Computed values

compound & space group & system & functional & remark & result \\
\hline
hexagonal vanadium-gallium (V$_{3}$Ga) & P6$_{3}$/mmc, no. 194 & - & DFT (PBEsol) & doubtful: the average over energy may be far from the value at the Fermi level itself, and can even change the other way & density of electronic states g(E) within roughly 0.2 eV on either side of the Fermi level 1.633 states/eV per atom \\
tetragonal CoRh$_{8}$ & I4/mmm, no. 139 & at a pressure of 8 GPa & DFT (PBEsol) & doubtful: the cells may be in different spin or electronic states, so their differences needn't come from the stated change & ΔV/V -2.196 % \\